Formula	Symmetry	Functional	Remark	Volume [Å³/atom]
CrWB4	P6/mmm	MS-PBEl	doubtful	8